Pb2SeTe (space group P2/m), I substituting for Se (site 2 of 2), 1 in 6
functional: HSE06 hybrid DFT
substitution energy: 0.59 eV

ZrTaC₂ (space group R3̄m, rhombohedral), Hf_Zr center, site fraction 1/8
functional: HSE06 hybrid DFT
substitution energy: -0.09 eV

B₅N₄P (space group Imm2, orthorhombic), C_N center (site 2 of 2), site fraction 1/20
functional: r2SCAN meta-GGA
substitution energy: 1.68 eV

Pb₃Sn₂S₂Te₃ (space group Cm, monoclinic), In_Sn center (next to 3 S and 3 Te), site fraction 1/6
functional: PET-OMAD-S (machine-learned potential)
substitution energy: 0.10 eV

HfNb₄MoN₆ (space group R3, rhombohedral), Bi_Hf center, site fraction 1/4
functional: DFT (PBEsol)
substitution energy: 7.83 eV

SiC (space group P3m1, trigonal), Li_Si center (site 5 of 5), site fraction 1/35
functional: HSE06 hybrid DFT
remark: doubtful: it includes the strain energy of another functional's geometry
substitution energy: 6.09 eV

Cu3Sn (space group P63/mmc), Ga substituting for Cu, 1 in 18
functional: r2SCAN meta-GGA
remark: doubtful
substitution energy: 0.42 eV

enargite-type Cu₃PS₄, Te_Cu center (site 1 of 2), site fraction 1/12
functional: mBEEF
remark: doubtful: it includes the strain energy of another functional's geometry
substitution energy: 3.00 eV